DFT results

## monoclinic CuLiP2 (C2/m, monoclinic)
r²SCAN results
calculated direct gap Eg,dir: 1.457 eV

## trigonal SnAl2ZnO6 (P-3m1, trigonal), ε_biax = +1.6% in the (0001) plane
PBE0 results
calculated direct gap Eg,dir: 1.125 eV

## spinel CdIn2O4 (Fd-3m), -0.5% uniaxial strain along [001]
r²SCAN results
calculated direct gap Eg,dir: 1.635 eV

## kesterite ZnCu2GeTe4
HSE results
calculated direct gap Eg,dir: 0.841 eV

## tetragonal Li5PS (P4/mmm, tetragonal), uniaxially strained by +1.6% along [001], zero transverse strain
GGA-PBEsol results
calculated direct gap Eg,dir: 2.023 eV

## trigonal Cd2Ag2Sr3P4 (P-3m1, trigonal)
r²SCAN results
calculated direct gap Eg,dir: 0.332 eV

## SrPtSeO6 (P312), on the lattice of SrPtWO6
HSE results
calculated direct gap Eg,dir: 3.480 eV

## CsAu3Se2 (P-3m1)
r2SCAN50 results
calculated direct gap Eg,dir: 5.729 eV

## Ca2Ge2PAs3 (C2)
BLYP results
calculated direct gap Eg,dir: 0.944 eV

## monoclinic ordered AlSCl0.5Br0.5 (Cm, monoclinic)
HISS+SOC results
calculated direct gap Eg,dir: 4.991 eV

## monoclinic TaLaCa2O6 (C2/m, monoclinic), +2.25% shear deformation between [100] and [010]
HSE results
calculated direct gap Eg,dir: 4.832 eV

## trigonal Mo2WS5Te (P3m1, trigonal)
r²SCAN results
remark: doubtful: the gap is so narrow that the bands may be crossed or inverted
calculated direct gap Eg,dir: 0.802 eV